HSE06 hybrid DFT predicts that the (11-20) surface of Pt3CuAl6 (P3m1) (4.2 Å film) (remark: doubtful) has a density of states within about 0.2 eV of the Fermi level of 0.330 states/eV per atom.
GGA-PBEsol predicts that tetragonal Al2CuAgS4 (I-42m, no. 121) has an elastic constant C13 of 70.99 GPa, an elastic constant C33 of 104.8 GPa, an elastic constant C44 of 35.10 GPa, a Poisson's ratio (Hill average) of 0.354, a longitudinal speed of sound in a polycrystal of 5.616 km/s and a transverse speed of sound in a polycrystal of 2.667 km/s.
HISS predicts that a (110) film of ScAuAg (about 7 Å thick, with Pd for the outermost Ag) has a calculated band gap of 0.0 eV.
r2SCAN+rVV10 predicts that ZrCo3Si2 (C2/m) has a density of states within about 0.4 eV of the Fermi level of 0.629 states/eV per atom.
r2SCAN+rVV10 gives neutral antisite vanadium on the Mn sublattice in orthorhombic MnV2Ti (Immm, no. 71) (36-atom supercell, elemental reference states) a formation energy of 0.7 eV.
RPA@r2SCAN predicts that trigonal GaAlSi2O6 (P31m, no. 157) has a formation energy of -2.7 eV/atom.
HSE06 hybrid DFT predicts that a neutral Br-site vacancy in tetragonal HgLi2Br4 (P-42m, no. 111) (28-atom supercell, elemental reference states) (remark: doubtful: it includes the strain energy of another functional's geometry) has a formation energy of 2.4 eV.
r2SCAN+SOC gives a neutral In-site vacancy in cubic InLa7 (Fm-3m, no. 225) (32-atom host supercell, La-rich regime) (remark: doubtful) a formation energy of 0.9 eV.
SevenNet-0 (machine-learned potential) gives chalcopyrite CdSiP2 a shear modulus (Hill average) of 23.92 GPa, a Young's modulus (Hill average) of 64.31 GPa, an elastic constant C11 of 99.36 GPa, an elastic constant C12 of 56.76 GPa, an elastic constant C13 of 57.61 GPa and an elastic constant C33 of 79.95 GPa.
r2SCAN+D3(BJ) predicts that the (100) surface of Hf5C4N (C2/m) (4.7 Å film) has a work function of 4.3 eV.
HSE06 hybrid DFT gives Zr incorporated on the Sc sublattice in hexagonal Zn2Ag3Sc (P63/mmc, no. 194) (1 of 6 replaced) a substitution energy of 0.7 eV.
GGA-PBEsol predicts that the (110) surface plane of tetragonal Pt8V (I4/mmm, no. 139) (17.6 Å thick film) has a work function of 5.5 eV.